{"compound": "Zr4Al2CN", "space_group": "No. 164", "system": "on the lattice of Ti4Al2CN", "method": "DFT (PBEsol)", "phonon resistivity ρph perpendicular to c at T = 300 K [micro-ohm cm]": 24.78, "e-ph resistivity at 300 K (I ∥ c) [micro-ohm cm]": 38.13, "electron-phonon coupling strength λ": 0.378, "electron mean free path λ (300 K) [nm]": 6.430}
{"compound": "ordered Ga0.5Al0.5N", "space_group": "No. 123", "system": "at 10 GPa", "method": "PET-OMat-S (machine-learned potential)", "average volume per atom [A^3/atom]": 8.7}
{"compound": "wurtzite magnesium selenide", "system": "+1% biaxial strain in the (0001) plane", "method": "PBE0@PBE", "computed lowest direct band-gap energy E_dir [eV]": 4.127, "experiment": "unstrained MgSe (zinc blende, F-43m): band gap 4.05 eV (300 K)"}
{"compound": "AlB3N4", "space_group": "No. 215", "method": "DFT (PBEsol)", "longitudinal wave speed cL in a polycrystal [km/s]": 13.62, "shear sound speed (polycrystalline) [km/s]": 8.382, "Debye temperature derived from elastic moduli [K]": 1442}